crystal, space group, theory, formation energy [eV per atom]
Ga3LuO6, Cm, PBE, -2.17